Crystal	Space group	Case	Theory	Remark	Result
GaAl4P4As	R3m	-	PBEsol	-	effective mass of electrons 0.32 m_e
YbTlSe2	P6_3/mmc	-	PBEsol	4f levels left out	shear modulus (VRH average) 25.79 GPa; aggregate Young's modulus Y (VRH) 65.31 GPa; elastic stiffness coefficient c11 76.91 GPa; elastic stiffness coefficient c12 27.75 GPa; elastic stiffness coefficient c13 30.87 GPa
Au5Ni4	C2/m	-	PET-OMat-S (machine-learned potential)	-	lowest ω_opt(Γ) (< 0 if imaginary) 52.80 cm⁻¹
CrNb2Ti2N5	R-3m	R-3m order with 14% unlike pairs	HSE06	-	magnetization M 0.19 Bohr magnetons per atom
NiZr4	I4/mmm	-	r2SCAN	-	DOS within ~0.2 eV of E_F 1.045 states/eV per atom
C4H5F3O3	P-1	at 3 GPa	HSE06+D3	-	calculated smallest direct gap 6.846 eV
TiGeO4	C2/m	C2/m order with 25% unlike pairs	HSE06	-	calculated E_g 4.40 eV
AlB2-type chromium diboride	-	+1.5% biaxial strain in the (0001) plane	BEEF-vdW	doubtful; without LO-TO splitting	highest Γ-point phonon frequency 867 cm⁻¹
AlAgBaH6	F-43m	-	PET-MAD-S 1.6 (machine-learned potential)	without LO-TO splitting	highest Γ-point phonon frequency 1469 cm⁻¹
scheelite-type ZnSrF4	-	+1.5% biaxial strain in the (100) plane, other dimensions held	HSE06	-	calculated E_g 7.45 eV
Ru2La2MgLiSi4	C222	+3% biaxial strain in the (001) plane, other dimensions held	PBEsol	-	DOS within ~0.2 eV of E_F 0.795 states/eV per atom; strain energy 23.43 meV atom⁻¹; mean in-plane stress σ_∥ (positive = tensile) 6.452 GPa
MgCu2Cl4	Aem2	at 1 GPa	PBEsol	-	calculated E_g 1.23 eV